Computed values

diffusion of the Si vacancy along the coincidence interface of tetragonal MoSi2(110) with Ta-terminated WC-type TaN(0001), near-coincidence 4:9 cell, rotated through 0.1°, TaN layer under 2.8% and 2.5% in-plane strain; DFT-PBEsol (remark: the same calculation in r2SCAN missed its lab check; an idealized interface); migration barrier in the easiest direction minus the bulk's, plus the segregation energy -0.75 eV